Computed values

With HSE06, we obtain for CdCu2GeSeTe3 [Cm] (+1.5% biaxial strain in the (001) plane, other dimensions held) a calculated band-gap energy of 0.6 eV.

Calculations on As2Bi2Pd4Zr3 [I-42m] with PBEsol yield a ΔE_f of -0.6 eV/atom.

Calculations on Cs2SrMg2S4 [C2/m] (-1.6% biaxial strain in the (001) plane) with PBEsol+D3(BJ) yield an atomic volume of 27 Å3/atom.

Calculations on Rb2CsTcO4 [I-4] with r2SCAN yield an electron effective mass of 1.62 m_e.

With r2SCAN, we obtain for HgLi2Se2SiTe2 [Fmm2] (+2.4% shear strain between [010] and [100]) (remark: without LO-TO splitting) a highest optical phonon frequency at Γ of 403 cm-1.

Calculations on CaLaPt2Zn2 [P-3m1] (on the lattice of SrLaPt2Zn2) with PBEsol yield a mean nearest-neighbour (NN) spacing of 2.757 Å and an average of the 12 shortest interatomic distances from the Ca site of 3.232 Å.

Calculations on B2CaIr2 [Fddd] with r2SCAN yield a density of states within about 0.2 eV of the Fermi energy of 0.150 states/eV per atom.

With GFN1-xTB (tight binding), we obtain for Ti6O [P-31m] (+2.4% uniaxial strain along [0001]) (remark: without LO-TO splitting) a highest optical phonon frequency at Γ of 307 cm-1.

Calculations on Ni3Sn [P63/mmc] (-1.6% biaxial strain in the (10-10) plane) with SevenNet-l3i5 (machine-learned potential) yield a strain energy E_s of 4.492 meV/atom and a mean biaxial stress (tension positive) of -3.514 GPa.

With r2SCAN+D3(BJ)-ATM, we obtain for Ca2O3S3 [C2] an orientationally averaged effective hole mass (harmonic average) of 0.830 m_e and a max. Γ phonon freq. (computed cell) of 802.1 cm-1.

With PBEsol, we obtain for C2CsS6Sc [R-3] (remark: doubtful) a relative permittivity ε_r (electronic contribution, averaged over directions) of 5.468 and a long-wavelength index of refraction (isotropic average) of 2.338.

Calculations on NiRhSb [P4/nmm] with r2SCAN+rVV10 yield a ΔE_f of -0.3 eV/atom.

With HSE12s, we obtain for AlAsGa4N4 [R3m] an atomic volume of 13 Å3/atom.

With LDA, we obtain for CoPdAu2In [P3m1] (remark: not the ground state; doubtful: it includes the strain energy of another functional's geometry) a ΔE_f of 0.2 eV/atom.

Calculations on BeCd3Mg2Te6 [P3m1] with PBEsol yield a bulk modulus B of 41 GPa.

With G0W0+BSE, we obtain for CaO6PbSrZr [R3] (+1.6% uniaxial strain along [1-100]) a ground-state direct-exciton binding energy of 0.499 eV and a real part of the complex refractive index at 589 nm with excitonic effects of 2.323.

With r2SCAN, we obtain for In2Ge2ScGaS6 [C2] (remark: doubtful: two programs disagree under PBEsol) a mean nearest-neighbour (NN) spacing of 2.563 Å, an a-axis length of 7.351 Å, a unit-cell parameter b of 11.33 Å, a cell parameter along the c axis of 6.558 Å and an interaxial angle β in the conventional cell of 105.8 deg.

Calculations on Br4CsF4KRb2 [Amm2] with HSE12s yield a calculated band-gap energy of 3.7 eV.

With PBEsol, we obtain for AgLiSc2Se3Te [P1] an atomic volume of 28 Å3/atom.

With r2SCAN, we obtain for V4MoAl [P4/mmm] a density of states within about 0.2 eV of the Fermi energy of 0.785 states/eV per atom, an isotropically averaged Drude plasma energy of 3.783 eV, an ab-plane unscreened plasma frequency of 4.056 eV, an unscreened plasma frequency along c of 3.165 eV, a direction-averaged ρλ of 12.33 10⁻¹⁶ Ω m² and a basal-plane ρλ of 11.02 10⁻¹⁶ Ω m².

Calculations on P3Y2Zr [I4/mmm] (+1% biaxial strain in the (001) plane) with r2SCAN yield an a-axis length of 3.959 Å, a cell parameter along the c axis of 16.53 Å, a crystal density of 4.640 g/cm^3, a mean nearest-neighbour (NN) spacing of 2.711 Å, a minimum first-shell distance around Zr of 2.670 Å and a maximum distance from Zr to its first-shell neighbors of 2.800 Å.

Calculations on BeZnSi2Sb4 [I-4] with PET-MAD-S 1.6 (machine-learned potential) (remark: without LO-TO splitting) yield a highest optical phonon frequency at Γ of 471 cm-1.

With PBEsol, we obtain for AlHfPt5 [P4/mmm] a min. optical phonon freq. at Γ (imag. as negative) of 89.92 cm-1, an ab-plane electron-phonon resistivity at 300 K of 8.005 μΩ cm, an e-ph resistivity at 300 K (I ∥ c) of 17.43 μΩ cm, a λ_e-ph of 0.162 and an electronic mean free path at T = 300 K of 24.23 nm.

Calculations on Ti2AuZn [I4/mmm] (on the lattice of Ti2PdZn) with PBEsol yield a room-temperature resistivity of 20 μΩ cm.

Calculations on CaCl4K2 [C2/m] (-1% biaxial strain in the (010) plane) with r2SCAN yield a min. optical phonon freq. at Γ (imag. as negative) of 67.98 cm-1, a relative permittivity ε_r (electronic contribution, averaged over directions) of 2.489 and a long-wavelength index of refraction (isotropic average) of 1.578.

With r2SCAN, we obtain for NaSeTeY [I212121] (+1.6% biaxial strain in the (001) plane, other dimensions held) a mean nearest-neighbour (NN) spacing of 2.857 Å, a minimum first-shell distance around Te of 2.980 Å and a maximum distance from Te to its first-shell neighbors of 3.198 Å.

With PBEsol, we obtain for CNNbW [Pmn21] a room-temperature resistivity of 18 μΩ cm.

Calculations on CSi3 [Imm2] with r2SCAN+SOC yield a calculated band-gap energy of 0.0 eV.

Calculations on Cl2F2V [P2/c] with HSE06+D3(BJ) yield a net spin moment of 0.2 μB per atom.

Calculations on As2In5O2PS [Pmm2] with MACE-MPA-0+D3(BJ) (machine-learned potential) yield a ΔE_f of -0.5 eV/atom.

Calculations on BiOS [I4/mmm] with r2SCAN yield an orientationally averaged effective hole mass (harmonic average) of 0.323 m_e, an elastic constant C11 of 149.9 GPa, an elastic constant C12 of 84.55 GPa, an elastic constant C13 of 38.91 GPa and an elastic constant C33 of 122.2 GPa.

With HSE06, we obtain for Al4Ni3Ru [Im-3m] (remark: without LO-TO splitting) a highest optical phonon frequency at Γ of 398 cm-1.